| crystal | symmetry | case | method | remark | result |
|---|---|---|---|---|---|
| Ta2CaK2O7 | I4/mmm | - | HSE06 | doubtful: it includes the strain energy of another functional's geometry | formation enthalpy -2.8 eV per atom |
| NOClF4 | I4cm | at 1.5 GPa | PET-OMAD-S+D3(BJ) (machine-learned potential) | - | lowest q = 0 optical phonon frequency ν_opt (minus sign if imaginary) 89.05 cm^-1 |
| SnGeSi4 | Imm2 | at 2 GPa | GFN1-xTB (tight binding) | - | average volume per atom 23 Å³ per atom |
| Zn2PtHf3 | P-3m1 | - | r2SCAN | - | (ρλ)_c 13.33 10⁻¹⁶ Ω m² |
| Ca2PdCuN2 | Pmmm | - | PBEsol | doubtful: it relaxed to a cell whose proportions differ from the given one's by over 8% | average volume per atom 16 Å³ per atom |
| Ir3Ru3MoW | Amm2 | - | PET-OMAD-S (machine-learned potential) | - | average volume per atom 14 Å³ per atom |
| strontium hexafluoroplumbate(IV) | P312 | on the lattice of SrSnF6 | DD-r2SCANH | - | calculated band gap 9.2 eV |
| CaZn2SnSi | I-4m2 | - | r2SCAN | - | formation enthalpy -0.2 eV per atom |
| NbPtSi | Pnma | on the lattice of HfPtSi | r2SCAN | - | average nearest-neighbour interatomic distance 2.524 angstrom; average distance from the Nb site to its 15 nearest neighbors 3.028 angstrom |
| thallous fluoride | P4/nmm | at 2 GPa | DD-PBE0+SOC | - | calculated smallest direct gap 3.910 eV |
| molybdenum mononitride | P63/mmc | +1% uniaxial strain along [0001], other dimensions held | PBEsol | - | lowest q = 0 optical phonon frequency ν_opt (minus sign if imaginary) 111.8 cm^-1 |
| Be5SSe4 | R3m | - | DD-RSH-CAM | - | calculated band gap 3.9 eV |